Simulation summary

Ga3SbS4 [I4/mmm], -1.5% biaxial strain in the (001) plane / MACE-MPA-0 (machine-learned potential) / E_strained − E_unstrained 4.239 meV/atom / average in-plane stress (tensile positive) -2.207 GPa
Cd2AsCl [P3m1], ε_biax = +2% in the (0001) plane / PET-OMat-S (machine-learned potential) / E_strained − E_unstrained 5.703 meV/atom / average in-plane stress (tensile positive) 1.400 GPa
Pb2SnSiGe4 [Amm2], biaxially strained by +1.5% in the (010) plane, cell otherwise fixed / PBE / E_strained − E_unstrained 4.249 meV/atom / average in-plane stress (tensile positive) 1.478 GPa
ordered WS0.5Se1.5 [C2/m], +4.5% shear, axes [010] and [100] / PET-OMat-S+D3(BJ) (machine-learned potential) / E_strained − E_unstrained 1.984 meV/atom / shear stress component 0.676 GPa
Sb2SeTe2 [R3m], -1.6% biaxial strain in the (0001) plane / PBE+D3(BJ) / E_strained − E_unstrained 3.788 meV/atom / average in-plane stress (tensile positive) -1.288 GPa
MoWS2Se2 [P-6m2], biaxially strained by +3.6% in the (0001) plane, cell otherwise fixed / PBE+D3(BJ) / E_strained − E_unstrained 36.53 meV/atom / average in-plane stress (tensile positive) 8.102 GPa
ordered ZnSe0.5S0.5 [P3m1], ε_[11-20] = +1%, uniaxial / Stillinger-Weber (force field) / E_strained − E_unstrained 0.562 meV/atom / uniaxial stress (tension positive) 0.850 GPa
AlGa2InO6 [R3], ε_[1-100] = -1.5%, uniaxial / SevenNet-0 (machine-learned potential) / E_strained − E_unstrained 1.670 meV/atom / uniaxial stress (tension positive) -3.412 GPa
hexagonal WN [P-6m2], ε_[1-100] = +1.2%, uniaxial / PET-MAD-S 1.6 (machine-learned potential) / E_strained − E_unstrained 1.897 meV/atom / uniaxial stress (tension positive) 4.861 GPa
Al2Ga3InN6 [Cm], ε_[010] = +1%, uniaxial / PET-OMAD-S+D3(BJ) (machine-learned potential) / E_strained − E_unstrained 0.882 meV/atom / uniaxial stress (tension positive) 2.469 GPa
HgLiP [F-43m], ε_biax = +2% in the (111) plane / r²SCAN+D3(BJ) / E_strained − E_unstrained 5.775 meV/atom / average in-plane stress (tensile positive) 2.432 GPa
SnZrSSe3 [P3m1], ε_biax = -2.4% in the (0001) plane / rev-vdW-DF2 / E_strained − E_unstrained 12.78 meV/atom / average in-plane stress (tensile positive) -3.485 GPa
SnMgO2 [P21/m], +2.4% shear, axes [001] and [010] / PBE+D3(BJ) / E_strained − E_unstrained 1.630 meV/atom / shear stress component 1.385 GPa
Ga4ScYN6 [Cm], ε_biax = +1.2% in the (001) plane / PBE / E_strained − E_unstrained 2.832 meV/atom / average in-plane stress (tensile positive) 3.148 GPa
MgZn2O3 [P-3m1], +3% biaxial strain in the (0001) plane / SevenNet-0 (machine-learned potential) / E_strained − E_unstrained 16.25 meV/atom / average in-plane stress (tensile positive) 8.560 GPa
Ti2ZrHfSi8 [Amm2], ε_biax = -2% in the (001) plane / PET-OMat-S (machine-learned potential) / E_strained − E_unstrained 11.31 meV/atom / average in-plane stress (tensile positive) -6.023 GPa
InNiCo2 [I4/mmm], ε_biax = +1.2% in the (001) plane / PET-OMat-S (machine-learned potential) / E_strained − E_unstrained 1.801 meV/atom / average in-plane stress (tensile positive) 1.754 GPa
Pt2NiCu9 [P4/mmm], -3% biaxial strain in the (110) plane / PW91 / E_strained − E_unstrained 18.29 meV/atom / average in-plane stress (tensile positive) -7.887 GPa
ordered Si0.5Ge0.5 [P-3m1], uniaxially strained by -4.5% along [0001], zero transverse strain / PET-OMat-S (machine-learned potential) / E_strained − E_unstrained 23.96 meV/atom / uniaxial stress (tension positive) -7.955 GPa
SnTiSSe3, two-dimensional structure, uniaxial Δa/a_0 = +2% at fixed transverse dimensions, with a the shortest lattice vector / PET-OMAD-S (machine-learned potential) / E_strained − E_unstrained 2.743 meV/atom / uniaxial stress as force per unit width (positive for tension) 1.123 N/m
Zr2SiGeO8 [Pmmm], biaxially strained by -1.5% in the (010) plane, cell otherwise fixed / rigid-ion Morse (force field) / E_strained − E_unstrained 11.74 meV/atom / average in-plane stress (tensile positive) -11.90 GPa
ordered Mg0.5Zn0.5O [Pmn21], ε_biax = -0.5% in the (001) plane / SevenNet-l3i5 (machine-learned potential) / E_strained − E_unstrained 0.269 meV/atom / average in-plane stress (tensile positive) -0.667 GPa
GeSb2SeTe3, two-dimensional structure, +3.6% in-plane uniaxial strain perpendicular to the shortest lattice vector, other dimensions fixed / PBE / E_strained − E_unstrained 6.931 meV/atom / uniaxial stress as force per unit width (positive for tension) 2.744 N/m
LiNa2CuSe2 [P-6m2], -1% biaxial strain in the (0001) plane / PW91 / E_strained − E_unstrained 1.496 meV/atom / average in-plane stress (tensile positive) -1.175 GPa
YSc2N3 [P-3m1], ε_biax = -1% in the (0001) plane / PET-OMat-S (machine-learned potential) / E_strained − E_unstrained 3.324 meV/atom / average in-plane stress (tensile positive) -4.279 GPa
Zn4RbAs3 [P4/mmm], ε_[110] = -0.8%, uniaxial / PBEsol+D3(BJ) / E_strained − E_unstrained 0.238 meV/atom / uniaxial stress (tension positive) -0.404 GPa
ZnMg2O3 [P3m1], ε_biax = -0.8% in the (0001) plane / PET-OMat-S (machine-learned potential) / E_strained − E_unstrained 0.942 meV/atom / average in-plane stress (tensile positive) -1.574 GPa
BaSrTi2O6 [Pm], +2.25% uniaxial strain along [010] / rigid-ion Morse (force field) (remark: doubtful) / E_strained − E_unstrained 2.712 meV/atom / uniaxial stress (tension positive) 3.050 GPa
MgGeN2 [P3m1], ε_biax = -0.5% in the (0001) plane / PBE+D3(BJ) / E_strained − E_unstrained 0.681 meV/atom / average in-plane stress (tensile positive) -1.612 GPa
AgAuPt2 [P2/m], biaxially strained by +1.5% in the (001) plane, cell otherwise fixed / PET-OMat-S (machine-learned potential) / E_strained − E_unstrained 8.913 meV/atom / average in-plane stress (tensile positive) 5.579 GPa
GeSi2O6 [C2], uniaxially strained by +2.4% along [001], zero transverse strain / rigid-ion Morse (force field) / E_strained − E_unstrained 1.867 meV/atom / uniaxial stress (tension positive) 1.753 GPa
A15 PtV3, uniaxially strained by +3% along [001], zero transverse strain / MEAM (force field) / E_strained − E_unstrained 11.68 meV/atom / uniaxial stress (tension positive) 8.490 GPa